bare Mo(110) versus α-cristobalite SiO2(101) with 4.9 NH2 per nm², initial uptake of MoCl5 after the inhibitor (dimethylamino)trimethylsilane (100 Pa; a full layer wherever it stays), at 10 Pa precursor by transition-state theory on r2SCAN+rVV10 (no better than guessing on published processes) (remark: this method missed its lab check on sticking probabilities; first steps on ideal surfaces, not a film's selectivity; the slab has a lower form; this approach missed its lab check on selectivity; uptake on Mo(110) may be too high) → log10 of the uptake rate on Mo(110) over that on aminated cristobalite (250 °C) 0.0, log10 of the uptake rate on Mo(110) over that on aminated cristobalite (400 °C) 0.0, log10 of the uptake rate on Mo(110) over that on aminated cristobalite (550 °C) 0.1